| Compound | System | Functional | Remark | Result |
|---|---|---|---|---|
| transition state for diffusion of N into the stepped Rh(211) surface | 9.9 N nm⁻² adsorbed layer with 7 atoms per cell, most weakly bound atom, between its lowest-energy site at depth 0 to 2.15 Å and that at depth 2.15 to 4.3 Å, other atoms of the layer left on the surface | rev-vdW-DF2 | a whole plane shifted sideways, so it may depend on the slab's size | N vibrational frequency (lower of two transverse modes, frozen lattice) 659 cm-1; upper transverse-mode frequency of nitrogen in the rigid-lattice approximation 724 cm-1 |
| additional N atom in a-W$_4$N | in one cell, at the highest saddle of the easiest endless path, with nearby atoms W 1.96, W 2.00, W 2.04, W 2.12 Å away | r²SCAN | a learned potential made the glass; no mode is imaginary here, as the unstable one also moves the host | ν$_{min}$ of the three N modes (host fixed) 319 cm-1; frequency of the second-lowest of the three nitrogen vibrational modes with the host held fixed 432 cm-1; highest of the three normal-mode frequencies of nitrogen in a rigid host 748 cm-1 |
| additional N atom in a-Ti$_{35}$Si$_{22}$N$_{43}$ | in one cell, at the most stable site, with nearby atoms Si 1.69, Ti 1.98, Ti 2.04, Ti 2.11 Å away | r²SCAN | a learned potential made the glass | ν$_{min}$ of the three N modes (host fixed) 465 cm-1; frequency of the second-lowest of the three nitrogen vibrational modes with the host held fixed 523 cm-1; highest of the three normal-mode frequencies of nitrogen in a rigid host 857 cm-1 |